First-principles data

With SCAN, we obtain for a neutral Sc-site vacancy (V<sub>Sc</sub>) (site 4 of 4) in YSc<sub>4</sub>AlN<sub>6</sub> (space group Cm, no. 8) (24 atoms/cell) (remark: doubtful: the moment doesn't fit the electron count, so bands are partly filled on this k-mesh) a net spin magnetization integrated over the cell of 2.497 Bohr magnetons and a largest local spin magnetic moment μ<sub>spin</sub> of 0.436 Bohr magnetons.
Calculations on the NbWAl<sub>6</sub>(010) surface (space group C2/m, no. 12) (film 3.9 angstroms in thickness) with PET-OMat-S (machine-learned potential) yield a surface energy per unit area of 1.79 J/m².
Calculations on BaPdSeS (space group P2<sub>1</sub>/m, no. 11) with PET-OMat-S+D3(BJ) (machine-learned potential) yield a speed of sound (shear waves, polycrystal) of 1.883 km s⁻¹ and an elastic Debye temperature θ<sub>D</sub> of 210.4 K.
Calculations on Ag5Al6 (space group C2/m) with EAM (force field) yield an arithmetic mean of the Voigt and Reuss shear moduli of 29.43 GPa, a Young's modulus (Voigt–Reuss–Hill average) of 80.35 GPa, a polycrystalline Poisson's ratio ν (Hill average) of 0.365, a polycrystalline longitudinal elastic wave velocity v<sub>l</sub> of 4.675 km s⁻¹, a speed of sound (shear waves, polycrystal) of 2.155 km s⁻¹ and an elastic Debye temperature θ<sub>D</sub> of 282.7 K.
Calculations on TiV<sub>3</sub>Ru<sub>8</sub>Ni<sub>4</sub> (space group I4/mmm, no. 139) with r2SCAN yield a density of 10.16 g/cm^3, an average nearest-neighbour interatomic distance of 2.572 angstrom, an a of 7.525 angstrom, a c of 7.182 angstrom, a mean interatomic distance between vanadium and its 12 nearest neighbouring atoms of 2.612 angstrom and a mean interatomic distance between titanium and its 12 nearest neighbouring atoms of 2.647 angstrom.
With LDA, we obtain for Rb2KTa3O9 (space group P3m1) (remark: doubtful) a directional harmonic mean hole mass ⟨1/m<sub>h</sub>*⟩⁻¹ of 1.393 m_0.
Calculations on a freestanding sheet of HfSeTe (space group C2/m, no. 12) (number of layers: 2) with HSE06+D3(BJ) (remark: doubtful: this k-mesh is coarse for a metal) yield a conduction band minimum below the vacuum level of 4.76 eV.
With HSE06, we obtain for a (10-10) film of Fe3Ga (about 13 Å thick, with Co for the outermost Fe) a magnetic moment per atom of 1.97 μB per atom.